DFT results

We ran DFT-HSE06 on Al on Si's site next to C on Si's site in 4H-SiC in P63mc (4H polytype, charge 0, spin 1/2, on the quasi-cubic site of Si and the quasi-cubic site of Si, about C1 symmetry, nucleus: C with 1 C at 1.59 Å, 2 Si at 1.94 Å and 1 Al at 2.16 Å, with the most spin) and found that its isotropic ¹³C hyperfine coupling constant is 44.2 MHz, its dipolar part of the ¹³C hyperfine interaction, (A∥ − A_iso)/2 is 40.2 MHz, its atomic spin population (Voronoi partitioning) is 0.414 electrons, its PAW-sphere s spin population of the atom is 0.014 electrons and its integrated p spin density inside the atomic PAW sphere is 0.226 electrons.

We ran DD-PBE0 on HSE06 geometries on Ga-site Co in InGaZnO4 (indium gallium zinc oxide) in P2/m (Ga and Zn ordered in rows, charge -1, spin 3/2, about Cs symmetry, nucleus: Zn with 4 O at 1.94 to 2.01 Å, 3.31 Å from the atom with the most spin, mean of 2 alike) (remark: the isotropic part lacks core polarization) and found that its a_iso(⁶⁷Zn) is 0.79 MHz and its Zn-67 anisotropic HFCC A_dip (A∥ = A_iso + 2A_dip) is 0.14 MHz.

When the reaction SiH3Cl* → SiH2Cl* + H* on Si-terminated tetragonal WSi2(112) precovered with 8.0 Cl per nm² (1.24 nm² cell) is calculated with harmonic transition-state theory on optB88-vdW//rev-vdW-DF2 (remark: the same calculation in rev-vdW-DF2 missed its lab check on clean surfaces' barriers; the surface itself rearranges; the layer rearranges into a lower form than its reference; the layer rearranges into a higher form than its reference, and a lower one may exist; the layer has a lower arrangement that the search missed; may include a further rebuilding of the surface), the log10(k_rev/s⁻¹) at 300 °C, per site at unit coverages is 2.3.

We ran DFT-r2SCAN on an O atom (bonded to 1 In and 2 Ga; 2.58 Å from the defect) at an O vacancy with one H 2.3 Å away (charge -1; as H on metal; the missing O was bonded to 1 In, 2 Ga and 1 Zn; the metals nearest to the vacant site are Ga at 1.6 Å, In at 1.7 Å, Ga at 2.5 Å, Zn at 2.6 Å and In at 3.7 Å) in amorphous phase of In-Ga-Zn-O with 1:2:1 cation stoichiometry (remark: such values missed their lab check; a learned potential made the glass; metals trap two of the electrons, and in HSE06 such forms are almost never as stable as charge +1) and found that its C_Q(¹⁷O) is 5.59 MHz and its η_Q is 0.46.

We ran DFT-HSE06 on Ti-site Ni in rutile (titanium(IV) oxide) (charge -1, spin 1/2, about C2h symmetry, nucleus: Ni with 6 O at 1.91 to 2.05 Å, part of the defect and with the most spin) (remark: transition-metal guests' couplings missed their lab check; much of the isotropic part may be the PAW potential's error; the orbital term is left out, and may be large) and found that its ⁶¹Ni isotropic hyperfine coupling constant a_iso is 47.7 MHz.

When a Zn atom (neighbours O at 1.96, 1.99, 2.04 and 2.43 Å; H at 1.60 Å; nearest metal Ga at 2.91 Å; 1.6 Å from the defect) at an O vacancy holding one H (charge -1; as H on metal; the missing O was bonded to 2 In and 2 Zn; nearest metals Zn at 1.7 Å, Zn at 1.9 Å, In at 2.4 Å, Zn at 2.5 Å and Ga at 3.2 Å) in amorphous phase of In-Ga-Zn-O with 3:1:1 cation stoichiometry is calculated with DFT-r2SCAN (remark: not checked against measurements; a learned potential made the glass; it may ionize in a larger cell; metals trap two of the electrons, and in HSE06 such forms are almost never as stable as charge +1; includes a lasting rearrangement of the glass; without the cell's charged background, about 0.2 eV higher per unit of positive charge; with the core hole its sign may differ), the initial-state Zn 1s binding energy relative to the average for zinc in the defect-free film is 0.37 eV and the initial-state Zn 1s core-level binding energy shift relative to the same atom in the defect-free structure is 0.77 eV.

We ran ωB97X-D3(BJ) on the transition state of the gas-phase protolysis MoCp2Cl2 + CH3OH → Mo(CH3O)CpCl2 + CpH (triplet path) and found that its breaking Mo–C bond length is 2.50 angstrom, its Mayer bond order of the breaking Mo–C bond is 0.85, its breaking H–O bond length is 1.28 angstrom, its Mayer bond order of the breaking H–O bond is 0.34, its forming Mo–O bond length is 2.03 angstrom and its MBO of the forming Mo–O bond is 0.55.

When the gas-phase adduct of W(CH3)4(OH)2 with H2O preceding protonolysis to W(CH3)3(OH)3 and CH4 (singlet) is calculated with PBE0-D3(BJ)//ωB97X-D3(BJ) (remark: not checked against measurements), the relative enthalpy ΔH at 298 K (isolated reactants taken as zero) is -23.8 kJ mol⁻¹.

We ran rev-vdW-DF2 on the reaction NH* + O* → OH* + N* on Al-terminated D023-ZrAl3(110) (remark: not checked against measurements) and found that its reaction energy at infinite separation of the adsorbed species is 0.71 eV.

We ran RPBE on rescaled r2SCAN geometries on a self-supporting film (orientation (110), thickness 1.91 nm) of AlSc in Pm-3m (8 atomic layers, 300 K, current along [001]) (remark: not checked against measurements) and found that its G_ball/W (ΔE_F = -0.2 eV) is 8.65 G₀/nm, its G_ball/W (ΔE_F = -0.1 eV) is 9.18 G₀/nm, its G_ball/W (ΔE_F = +0.1 eV) is 9.82 G₀/nm and its G_ball/W (ΔE_F = +0.2 eV) is 10.3 G₀/nm.

When a 4-atom Nb cluster on α-cristobalite SiO2(101) with 4.9 F per nm² (unreacted with the surface) is calculated with DFT-PBEsol (remark: the same calculation in r2SCAN+rVV10 missed its lab check; rests on an intact structure that is metastable against reacting with the surface), the flat-lying to heaped or upright conversion energy is -0.36 eV.

We ran DFT-PBEsol on the band of the Al-O stretch of OH bonded to two Al and Hf (mixed with the C-C stretch of CH3 bonded to C; one mode per cell) at the reacting site after the step O-H* + Hf(MeCp)2Me(OMe) → O-Hf(MeCp)2(OMe)* + CH4 on hydroxylated (0001) surface of α-Al2O3 at a bridging OH coverage of 15.3 nm⁻² (1.4 nm² cell) (remark: not checked against measurements; the product may have lower forms) and found that its IR intensity per cell from the dynamic dipole normal to the surface is 5.9 km/mol.

When the reaction Pt(acac)* + O* → Pt* + CH3C(O)2CHC(CH3)O* on Pt(111) (acac: acetylacetonate) is calculated with optB88-vdW//rev-vdW-DF2 (remark: this method puts whole depositions too far uphill), the reaction energy at infinite separation of the adsorbed species is 0.91 eV.

When the reaction Br* + H* → HBr(g) (recombinative desorption) at two top atoms that face each other across a trough (Ge-Br and Ge-H) on Ge(110) surface with all other surface sites capped by H (1.36 nm² cell) is calculated with HSE06-D3(BJ)//r2SCAN+rVV10 (remark: not checked against measurements), the energy of reaction to the separated products is 2.68 eV, the reaction energy to the adsorbed products, before desorption is 2.33 eV and the desorption energy of the gas-phase product is 0.35 eV.

We ran LC-ωPBE-D3(BJ)/SMD//B3LYP-D4 on the aqueous cleavage of the B-O bond of B(OH)F-OSi(OH)3 (a cluster model of borosilicate glass) by HO2⁻ (keeping its O-O bond) (3 further explicit waters, etchant at 1 mol/L, associative path) (remark: this method missed its lab check) and found that its Gibbs energy change ΔG for forming the prereaction complex from the separated reactants at 25 °C is -22.9 kJ mol⁻¹, its Gibbs free energy of the first transition state (B-O bond formation and H transfer) relative to the separated reactants at 25 °C is -6.8 kJ mol⁻¹, its relative Gibbs energy of the intermediate adduct (25 °C, separated reactants taken as zero) is -70.6 kJ mol⁻¹, its Gibbs energy at 25 °C of the second transition state, where the boron–oxygen bond breaks, referenced to infinitely separated reactants is 14.8 kJ mol⁻¹ and its relative free energy of the product complex (PC) at 25 °C, with the sum of the isolated reactants set to zero is -58.8 kJ mol⁻¹.

We ran DFT-PBEsol on tetragonal P42/nmc Hf0.5Zr0.5O2 (clamped to the polar phase's (011) plane at +1% biaxial strain, in its own lowest orientation, one quasi-random Hf16Zr16O64 cell) (remark: the same calculation in r2SCAN+rVV10 missed its lab check) and found that its energy relative to the polar orthorhombic Pca2_1 film is 60.6 meV per formula unit.

When the recoil ejection of Mo from the surface of 1L MoS2 with 1.4 Cl_S substitutions per nm² (kick along the outward normal to the Mo atom, which has 5 Mo-S and 1 Mo-Cl bonds to the surface and lies 1.77 Å below the highest atom, 1.40 nm² cell at 0 K) is calculated with DFT-r2SCAN (remark: on a coarse k-mesh that may miss the band edges), the calculated VBM–CBM gap of the slab before the recoil kick is 0.45 eV.

We ran ωB97X-D3(BJ) on the vapor-phase conversion of RuF5 and SiH(CH3)3 into RuHF4 and SiF(CH3)3 by exchange of ligands and found that its bond length r(Ru–F) (reactant 1, reacting bond) is 1.83 angstrom, its Ru-F Mayer BO (reacting bond, reactant 1) is 0.89, its Hirshfeld atomic charge on ruthenium in reactant 1 is 1.02 e, its d(Si–H) of the reacting bond in the second reactant is 1.49 angstrom, its Mayer's bond order for the reacting silicon-hydrogen bond in the second-listed reactant is 0.94 and its Hirshfeld charge of the silicon atom in the second reactant is 0.36 e.

We ran optB88-vdW//rev-vdW-DF2 on the reaction Al(CH3)3* → Al(CH3)2* + CH3* on Al/Co-terminated CoAl(110) precovered with 6.6 CH3 per nm² (0.91 nm² cell) (remark: the same calculation in rev-vdW-DF2 missed its lab check on clean surfaces' barriers; the layer rearranges into a higher form than its reference, and a lower one may exist; an adsorbed state may be short-lived; only an estimate, as no saddle converged; DFT didn't follow the whole path) and found that its reverse reaction barrier with respect to separately adsorbed products is 1.66 eV.

We ran rev-vdW-DF2 on scission of surface-bound CNH2 into surface-bound NH2 and a carbon adatom on the Al/Ru termination of RuAl(110) (remark: this method missed its lab check) and found that its forward activation barrier from the adsorbed reactant is 1.24 eV.

We ran r2SCAN ΔSCF on a Zn atom (with a share of the trapped electrons; neighbours O at 1.96 and 2.02 Å; H at 1.76 Å; nearest metal Zn at 2.51 Å; 1.71 Å from the defect) at an O vacancy with one H 2.7 Å away (charge -1; as H on metal; the missing O was bonded to 4 Zn; the metals nearest to the vacant site are Zn at 1.6 Å, Zn at 1.7 Å, Zn at 1.7 Å, Zn at 2.8 Å and Zn at 3.1 Å) in amorphous In-Zn oxide (In:Zn = 1:5) (remark: not checked against measurements; a learned potential made the glass; metals trap two of the electrons, and in HSE06 such forms are almost never as stable as charge +1; without the cell's charged background, about 0.2 eV higher per unit of positive charge) and found that its ΔE_B(Zn 2p) with respect to the pristine-film Zn average is 0.43 eV.

We ran rev-vdW-DF2 on Mn substituted at Sc sites of the Al3Sc(111)/graphene bilayer coincidence interface (one solute atom per 0.87 nm², matched at 3:16 surface cells, rotated by 30°, graphene strained by 1.8% and 1.8%) (remark: the same calculation in r2SCAN missed its lab check; an idealized interface, with no sites tried inside the graphene) and found that its Rice-Wang strengthening energy per solute atom (positive = strengthening, negative = embrittling), solute remaining on the Al3Sc surface is 0.00 eV.

We ran DFT-HSE06 on O-site N near the a-Al2O3/a-InGa3Zn2O8 interface (5.2 Å into the amorphous Al2O3 from interface 1, at a site bonded to 4 Al) (remark: one site in one model) and found that its net spin moment, q = 0 is 1 μ_B, its N–Al bond length, the shortest bond of the N atom, in charge state 0 is 1.845 angstrom, its intrinsic atomic orbital charge, N atom, q = 0 is -0.75 e and its highest Hirshfeld atomic spin density, on N, q = 0 is 0.76 μ_B.

We ran HSE06-D3(BJ)//r2SCAN+rVV10 on a neutral As atom on Si's site in clean Si(001)-2×1, strained by +1.5% in its plane (2.44 nm² cell) (remark: r2SCAN+rVV10 missed its lab check; a carrier lies partly on the slab's underside; its electronic state is in doubt; the reference's carrier lies at the surface, so it depends on that one's depth) and found that its segregation energy from the ninth atomic layer to the top atomic layer (negative if favourable) is -1.25 eV, its segregation energy from the ninth atomic layer to the second atomic layer, negative if favorable is -0.36 eV, its segregation energy from the ninth atomic layer to the third atomic layer (between the dimer rows), negative if favorable is -0.07 eV, its segregation energy from the ninth atomic layer to the third atomic layer (under a dimer row), negative if favorable is -0.33 eV, its fourth-layer under-dimer-row segregation energy relative to the ninth layer, negative if favourable is -0.47 eV and its sixth-layer segregation energy relative to the ninth layer, negative if favourable is -0.14 eV.